- a-HfO2-coated a-InGaZnO4, Ga atom (bonded to 3 O at 1.91 to 2.00 Å and 1 In at 2.96 Å; 1.6 Å from the defect's centre; 6.6 Å into the amorphous InGaZnO4 from the interface) at an O vacancy (charge 0; 6.5 Å into the amorphous InGaZnO4 from the interface) in a stack: hybrid DFT (HSE06) (remark: one small model of the interface) ground-state Ga partial charge from intrinsic atomic orbitals 0.63 e
- a-SiO2 on (010)-oriented β-Ga2O3, Ga atom (bonded to 4 O at 1.76 to 1.94 Å; at the interface) in a stack: hybrid DFT (HSE06) (remark: one small model of the interface) ground-state Ga partial charge from intrinsic atomic orbitals 1.19 e
- HfO2/Ga-terminated GaAs(001), Ga atom (bonded to 4 As at 2.44 to 2.48 Å; 6.2 Å into the GaAs from the interface) in a stack: hybrid DFT (HSE06) (remark: one small model of the interface) ground-state Ga partial charge from intrinsic atomic orbitals 0.08 e
- Si3N4 on the polar faces of Al0.25Ga0.75N, Ga atom (bonded to 1 H at 1.61 Å and 3 N at 1.96 to 1.98 Å; 0.6 Å into the Al0.25Ga0.75N from the interface at the metal face (0001) of Al0.25Ga0.75N) in a stack: hybrid DFT (HSE06) (remark: one small model of the interface) ground-state Ga partial charge from intrinsic atomic orbitals 0.70 e
- a-Al2O3-coated a-In3GaZn2O8, Ga atom (bonded to 6 O at 1.87 to 2.28 Å; 3.1 Å from the defect's centre; at the interface) at an O vacancy (charge 0; 2.8 Å into the amorphous In3GaZn2O8 from the interface) in a stack: hybrid DFT (HSE06) (remark: one small model of the interface; includes a wider rearrangement of the stack) ground-state Ga partial charge from intrinsic atomic orbitals 1.09 e
- a-Al2O3-coated a-InGaZnO4, Ga atom (bonded to 4 O at 1.81 to 1.90 Å; 4.0 Å into the amorphous InGaZnO4 from the interface) in a stack: hybrid DFT (HSE06) (remark: one small model of the interface) ground-state Ga partial charge from intrinsic atomic orbitals 1.06 e
- SiO2 on polar GaN surfaces, Ga atom (bonded to 3 N at 2.02 to 2.06 Å and 1 Si at 2.62 Å; 1.6 Å from the defect's centre; 0.3 Å into the GaN from the interface at the Ga face (0001) of GaN) at an O vacancy (charge 0; 1.2 Å into the amorphous SiO2 from the interface at the Ga face (0001) of GaN) in a stack: hybrid DFT (HSE06) (remark: one small model of the interface) ground-state Ga partial charge from intrinsic atomic orbitals 0.51 e
- cation-terminated In0.5Ga0.5As(001) capped with Al2O3, Ga atom (bonded to 3 As at 2.37 to 2.42 Å; 3.3 Å from the defect's centre; 3.9 Å into the In0.5Ga0.5As from the interface) at an As vacancy (charge +3; 1.9 Å into the In0.5Ga0.5As from the interface) in a stack: hybrid DFT (HSE06) (remark: one small model of the interface; the alloy is an ordered stand-in; includes a wider rearrangement of the stack; a bond of the stack has broken) ground-state Ga partial charge from intrinsic atomic orbitals 0.24 e
- a-Al2O3-coated a-InGa3Zn2O8, Ga atom (bonded to 4 O at 1.83 to 1.90 Å; 5.6 Å into the amorphous InGa3Zn2O8 from the interface) in a stack: hybrid DFT (HSE06) (remark: one small model of the interface) ground-state Ga partial charge from intrinsic atomic orbitals 1.10 e
- amorphous Al2O3 on β-Ga2O3(-201), Ga atom (bonded to 6 O at 1.91 to 2.22 Å; 0.1 Å into the β-Ga2O3 from the interface) in a stack: hybrid DFT (HSE06) (remark: one small model of the interface; the glass has partly ordered) ground-state Ga partial charge from intrinsic atomic orbitals 1.13 e
- Si3N4 on polar GaN surfaces, Ga atom (bonded to 3 N at 1.86 to 1.88 Å; 0.0 Å from the defect's centre; 1.1 Å into the GaN from the interface at the Ga face (0001) of GaN) at a Ga dangling bond (backed by three N) (charge +1; 1.1 Å into the GaN from the interface at the Ga face (0001) of GaN) in a stack: hybrid DFT (HSE06) (remark: one small model of the interface) ground-state Ga partial charge from intrinsic atomic orbitals 0.93 e
- a-SiO2-coated a-InGaZnO4, Ga atom (bonded to 5 O at 1.91 to 1.97 Å; 0.3 Å into the amorphous InGaZnO4 from the interface) in a stack: hybrid DFT (HSE06) (remark: one small model of the interface) ground-state Ga partial charge from intrinsic atomic orbitals 1.12 e